{"compound": "SrTlVF6", "space_group": "P-31c", "method": "PBE+U", "maximum local spin moment [μB]": 1.890}